Calculated properties

Bi2(SO4)3 in C2/c, electrons by r2SCAN+SOC (remark: The electrons are so heavy that they may hop rather than move in bands, which the calculation assumes) => thermopower at 900 K for a doping level of 1e+18 cm⁻³ -802 μV K⁻¹, thermopower at 900 K for a doping level of 1e+19 cm⁻³ -603 μV K⁻¹, thermopower at 900 K for a doping level of 1e+20 cm⁻³ -405 μV K⁻¹, thermopower at 900 K for a doping level of 1e+21 cm⁻³ -207 μV K⁻¹
Hg2CdZnS4 in I-42m, electrons by r2SCAN+SOC (remark: The undoped crystal's own electrons and holes change the coefficient by 10 μV/K or more up to 10¹⁸ per cm³ at 900 K, and the second set's often at heavier doping and lower temperature too. Those values hang on the gap, and on giving electrons and holes the same relaxation time. r2SCAN usually makes a gap too narrow. HSE06 gives these bands a gap of 1.38 eV) => thermopower at 900 K for a doping level of 1e+18 cm⁻³ -336 μV K⁻¹, thermopower at 900 K for a doping level of 1e+19 cm⁻³ -177 μV K⁻¹, thermopower at 900 K for a doping level of 1e+20 cm⁻³ -66 μV K⁻¹